First-principles data

Q: What does r2SCAN on HSE06 geometries give for In on Si's site next to interstitial C in diamond cubic Si (space group Fd-3m) (charge 0, spin 1/2, about Cs symmetry, nucleus: Si with 1 C at 1.83 Å, 3 Si at 2.33 to 2.48 Å and 1 In at 2.74 Å, 1.83 Å from the atom with the most spin) (remark: sensitive to the k-mesh)?
A: The ∫(ρ↑ − ρ↓) dV over the atom's Voronoi cell is 0.006 electrons.

Q: What does hybrid DFT (HSE06) give for a Mg_Si-O_N pair in beta-Si3N4 (charge +1, spin 1, on the N site with 3 Si at a mean 1.74 Å, about C1 symmetry, nucleus: Si with 4 N at 1.72 to 1.74 Å, 4.11 Å from the atom with the most spin, mean of 2 alike)?
A: The ∫(ρ↑ − ρ↓) dV over the atom's Voronoi cell is 0.000 electrons, the net s-electron spin within the atom's projector augmented-wave sphere is -0.003 electrons, the spin-up minus spin-down p occupation in the atom's PAW sphere is -0.007 electrons and the integrated d spin density inside the atomic PAW sphere is 0.005 electrons.

Task: estimate the hybrid DFT (HSE06) result for interstitial F next to interstitial O in 4H-SiC (space group P63mc) (4H polytype, charge 0, spin 1/2, about Cs symmetry, nucleus: Si with 4 C at 1.85 to 1.89 Å, 1.85 Å from the atom with the most spin, mean of 2 alike) (remark: this charge is never the stable one).
Answer: ∫(ρ↑ − ρ↓) dV over the atom's Voronoi cell 0.009 electrons, net s-electron spin within the atom's projector augmented-wave sphere -0.001 electrons, spin-up minus spin-down p occupation in the atom's PAW sphere -0.005 electrons and integrated d spin density inside the atomic PAW sphere 0.008 electrons

Task: estimate the hybrid DFT (HSE06) result for the point defect Zr_Hf in monoclinic HfO2 (space group No. 14) (charge -1, spin 1/2, about C1 symmetry, nucleus: Hf with 7 O at 2.03 to 2.24 Å, 3.34 Å from the atom with the most spin).
Answer: ∫(ρ↑ − ρ↓) dV over the atom's Voronoi cell 0.048 electrons, spin-up minus spin-down p occupation in the atom's PAW sphere 0.001 electrons and integrated d spin density inside the atomic PAW sphere 0.040 electrons